Within HSE12s, a tetragonal Sc₃Au₂Cu(110) slab [P4/mmm] (film 7.0 angstroms in thickness) is found to have a N(E) within ~0.2 eV of EF of 0.656 states/eV per atom.